cubic ordered Ga₀.₂₅Al₀.₇₅P (space group P-43m), phosphorus-site chlorine, ordered alloy, at the chemical-potential limit that minimizes the defect formation energy, μ_Cl = -2.23 eV and μ_P = -1.05 eV referenced to the elements / r²SCAN with HSE06 band edges (remark: not checked against measurements) / formation energy (charge +2, Fermi level at VBM): -0.40 eV / formation energy (charge +1, Fermi level at VBM): 1.40 eV / formation energy (charge 0, Fermi level at VBM): 3.30 eV / defect formation enthalpy with the Fermi energy at midgap: 1.91 eV
reaction Ir(acac)3* + O* → Ir(CH3C(O)CC(CH3)O)(acac)2* + OH* on Ir(211) precovered with 5.5 O per nm², 1.82 nm² cell, acac: acetylacetonate / harmonic transition-state theory on RPBE//rev-vdW-DF2 (remark: the layer rearranges into a higher form than its reference, and a lower one may exist; the search may have missed a lower arrangement of the layer; may be too fast, as any rise to the separated fragments isn't counted) / log10 of the forward rate constant in s⁻¹ at 200 °C, per site at unit coverages: 3.1 / log10 of the forward rate constant in s⁻¹ at 300 °C, per site at unit coverages: 4.9 / log10 of the forward rate constant in s⁻¹ at 400 °C, per site at unit coverages: 6.2
fluorinated wurtzite-phase ZnO(10-10) carrying 11.9 F/nm², Cl atom (bonded to 2 Zn of the surface) of reacted SiMe3Cl (split into C3H9Si (on F) and Cl (on Zn)), θ = 0.75 nm⁻² / HSE06 ΔSCF on r²SCAN+rVV10 geometries (remark: not checked against measurements; the surface is metastable, as it has a lower form; other products may be lower) / Cl 2p3/2 XPS chemical shift from Cl bound to Si in gas-phase chlorotrimethylsilane (TMSCl): -0.08 eV
gaseous GeCl3, name: trichlorogermyl radical / binary-encounter-Bethe (BEB) theory on G0W0 levels//ωB97X-D3(BJ) (remark: not checked against measurements) / total ionisation cross section σ_ion for 70 eV electrons: 13.3 Å² / total ionisation cross section σ_ion for 100 eV electrons: 12.6 Å² / total ionisation cross section σ_ion for 200 eV electrons: 9.59 Å² / total ionisation cross section σ_ion for 500 eV electrons: 5.42 Å² / total ionisation cross section σ_ion for 1000 eV electrons: 3.23 Å²
step MoF₆* + SiCl₃* → MoF₅* + SiCl₃F* on the Si-terminated (10-11) facet of hexagonal MoSi₂ / harmonic transition-state theory on RPBE//rev-vdW-DF2 (remark: the surface itself rearranges; only an estimate, as no saddle converged; further bonds break past the saddle) / log10 of the forward rate constant in s⁻¹ at 200 °C, per site at unit coverages: -0.3 / log10 of the forward rate constant in s⁻¹ at 300 °C, per site at unit coverages: 1.8 / log10 of the forward rate constant in s⁻¹ at 400 °C, per site at unit coverages: 3.4 / log10 of the site-normalized backward rate constant in s⁻¹ at unit coverages, 300 °C: -1.5
hydroxyl-covered (0001) face of alpha-Al₂O₃ with 15.3 bridged OH groups/nm², band of the symmetric Ru-C stretch of CH bonded to two C and Ru (one mode per cell) at the reacting site after the step O-H* + Ru(EtCp)2 → O-Ru(EtCp)* + EtCpH, 1.4 nm² supercell / r²SCAN+rVV10 (remark: not checked against measurements; the product may have lower forms; less sure, as it couples to atoms that were held) / out-of-plane IR intensity per cell: 2.2 km/mol
the reaction 2 Ni(PF3)4(g) + 3 Al(C2H5)3(g) → Ni2Al3(s) + 8 PF3(g) + 9 C2H4(g) + 9/2 H2(g) / ωB97M-V with measured sublimation enthalpies and rev-vdW-DF2's formation energy of the solid (remark: this method missed its lab check) / ΔH_298K for the reaction: 6.54 eV
hexagonal tantalum nitride (space group P-62m), tantalum-site palladium, most favorable crystallographically distinct site / RPBE on r²SCAN geometries (remark: not checked against measurements; may not be converged with the cell's size) / solution energy of Pd relative to bulk Pd and bulk Ta: 3.45 eV